First-principles data

monoclinic Al2Te3 [C2/c, monoclinic]
functional: r²SCAN
mean distance from the Te site to its 4 nearest neighbours: 2.824 Å

monoclinic BiSb3As4Te4 [Cm, monoclinic]
functional: r²SCAN+D3(BJ)
mean distance from the Te site to its 4 nearest neighbours: 3.065 Å

monoclinic Ag4HgGe2Te7 [Cc, monoclinic]
functional: r²SCAN
mean distance from the Te site to its 4 nearest neighbours: 2.754 Å